We ran r2SCAN on a germanium atom occupying a gallium lattice site (site 6 of 7) in Ga7P6As [R3m] (sublattice concentration 1/21) and found that its ΔE_sub is 2.0 eV.